Co2Ti3Nb(PO4)6 (R3) | r2SCAN+U | P 3p electron count per atom (filled states): 1.0 | occupied P 3p band center relative to the valence band maximum: -7.79 eV | O 2p electron count per atom (filled states): 5.0 | occupied O 2p band center relative to the valence band maximum: -5.55 eV